Computed values

1. FeCu2Al4 (R-3m), R-3m order with 50% unlike pairs: PET-OMat-S (machine-learned potential) Debye temperature ΘD from the average sound velocity 430.0 K
2. Ag2Sb2MnSe6 (C2/m): HSE06 mean density of states in a window of roughly ±0.4 eV centred on EF 0.307 states/eV per atom, spin polarization P close to the Fermi level 26.37 %, highest spin magnetic moment among all atomic sites 4.490 Bohr magnetons
3. tetragonal intermetallic VPd₆In (P4/mmm): r2SCAN+rVV10 magnetic moment 0.14 μ_B/atom
4. orthorhombic ordered Ga₀.₂Al₀.₈N (Imm2): LDA calculated electronic band gap 3.13 eV
5. rhombohedral gallium cobalt fluoride GaCoF₆ (R3̄): r2SCAN+rVV10 (remark: doubtful: the run may have ended in a false, metastable or unconverged electronic or spin state) mean density of states in a window of roughly ±0.2 eV centred on EF 0.646 states/eV per atom, spin polarization P close to the Fermi level -100 %
6. trigonal intermetallic Au₃CuIn₂ (P3m1): HISS mean density of states in a window of roughly ±0.2 eV centred on EF 0.227 states/eV per atom
7. monoclinic WReS₂Te₂ (Cm), under an applied pressure of 4 GPa: rVV10 average volume per atom 20.9 Å³ per atom
8. tetragonal intermetallic Ti₅Co₄Ag (P4/mmm), uniaxial strain ∥ [110]: +0.5%: PBEsol (remark: doubtful) spin polarization P close to the Fermi level 11.61 %